crystal; symmetry; case; functional; remark; result
bixbyite In2O3; Ia-3; N on O's site next to Sn on In's site, charge 0, on the In site with 6 O at 2.18 Å, atom: Sn with 1 N at 2.07 Å and 5 O at 2.12 to 2.13 Å, part of the defect; PBEsol ΔSCF on r2SCAN geometries; such values missed their lab check, which had only other elements; Sn 3d BE shift referenced to the tin-on-indium defect with charge +1 -0.67 eV
tetragonal stannous oxide; -; H at an interstitial site adjacent to H at an interstitial site, charge +2, atom: Sn with 3 O at 2.11 to 2.22 Å, 2.5 Å from the defect; PBEsol ΔSCF on r2SCAN geometries; such values missed their lab check, which had only other elements; Sn 3d BE shift vs. pristine crystal 0.44 eV
diamond-cubic Ge; Fd-3m; Si on Ge's site next to Sn on Ge's site, at the measured lattice, charge 0, atom: Sn with 1 Si at 2.55 Å and 3 Ge at 2.58 Å, part of the defect; HSE06 ΔSCF on r2SCAN geometries; "such values missed their lab check, which had only other elements; one k-point can split like atoms by about 0.3 eV"; Sn 3d BE shift referenced to the tin-on-germanium defect with charge 0 0.00 eV
zinc(II) oxide; -; N substituting for O adjacent to Sn substituting for Zn, charge +1, atom: Sn with 1 N at 1.97 Å and 3 O at 2.00 to 2.02 Å, part of the defect; r2SCAN ΔSCF; such values missed their lab check, which had only other elements; "Sn 3d BE shift referenced to the tin-on-zinc defect with charge +2 -1.04 eV; initial-state contribution to the Sn 3d core-level shift relative to substitutional Sn on the Zn site in charge state +2 -1.00 eV; final-state contribution to the Sn 3d core-level shift relative to Sn on the Zn site in charge state +2 -0.04 eV"
wurtzite GaN; P63mc; O on N's site next to Sn on Ga's site, charge 0, atom: Sn with 3 N at 2.14 Å and 1 O at 2.70 Å, part of the defect; HSE06 ΔSCF on r2SCAN geometries; such values missed their lab check, which had only other elements; Sn 3d BE shift referenced to the tin-on-gallium defect with charge +1 -1.74 eV
A-type lanthana; -; Sn substituting for La, charge -1, atom: Sn with 4 O at 2.19 to 2.30 Å, part of the defect; PBEsol ΔSCF on r2SCAN geometries; such values missed their lab check, which had only other elements; Sn 3d BE shift referenced to the tin-on-lanthanum defect with charge +1 -0.75 eV
rutile stannic oxide; -; Mg substituting for Sn, charge -2, atom: Sn with 6 O at 2.01 to 2.11 Å, 3.1 Å from the defect; HSE06 ΔSCF on r2SCAN geometries; such values missed their lab check, which had only other elements; Sn 3d BE shift vs. pristine crystal -0.96 eV
m-hafnia; -; N substituting for O adjacent to Sn substituting for Hf, charge -1, on the O site with 4 Hf at 2.14 to 2.25 Å, atom: Sn with 6 O at 2.05 to 2.54 Å and 1 N at 2.06 Å, part of the defect; r2SCAN ΔSCF; such values missed their lab check, which had only other elements; "Sn 3d BE shift referenced to the tin-on-hafnium defect with charge 0 -0.62 eV; initial-state contribution to the Sn 3d core-level shift relative to substitutional Sn on the Hf site in charge state 0 -0.52 eV; final-state contribution to the Sn 3d core-level shift relative to Sn on the Hf site in charge state 0 -0.10 eV"
alpha-quartz silicon dioxide; -; Sn substituting for Si adjacent to an O vacancy, charge 0, atom: Sn with 3 O at 1.95 to 1.97 Å and 1 Si at 2.59 Å, part of the defect; r2SCAN ΔSCF; such values missed their lab check, which had only other elements; "Sn 3d BE shift referenced to the tin-on-silicon defect with charge 0 -0.68 eV; initial-state contribution to the Sn 3d core-level shift relative to substitutional Sn on the Si site in charge state 0 -0.35 eV; final-state contribution to the Sn 3d core-level shift relative to Sn on the Si site in charge state 0 -0.33 eV"
gallium(III) arsenide; -; Sn substituting for As, charge -1, atom: Sn with 4 Ga at 2.53 to 2.54 Å, part of the defect; HSE06 ΔSCF on r2SCAN geometries; "such values missed their lab check, which had only other elements; one k-point can split like atoms by about 0.3 eV"; Sn 3d BE shift referenced to the tin-on-gallium defect with charge +1 -2.50 eV
zinc blende Si0.5Ge0.5; F-43m; Sn substituting for Ge adjacent to H at an interstitial site, an ordered alloy, charge -1, atom: Sn with 4 Si at 2.56 to 2.72 Å, part of the defect; HSE06 ΔSCF on r2SCAN geometries; "such values missed their lab check, which had only other elements; the reference defect: metastable, as the same atoms form a lower defect; one k-point can split like atoms by about 0.3 eV"; Sn 3d BE shift referenced to the tin-on-germanium defect with charge 0 -0.72 eV
silicon; -; substitutional Bi impurity adjacent to a substitutional Sn impurity, charge +1, atom: Sn with 3 Si at 2.51 Å and 1 Bi at 2.79 Å, part of the defect; r2SCAN ΔSCF; "such values missed their lab check, which had only other elements; one k-point can split like atoms by about 0.3 eV"; "Sn 3d BE shift referenced to the tin-on-silicon defect with charge 0 0.51 eV; initial-state contribution to the Sn 3d core-level shift relative to substitutional Sn on the Si site in charge state 0 0.56 eV; final-state contribution to the Sn 3d core-level shift relative to Sn on the Si site in charge state 0 -0.05 eV"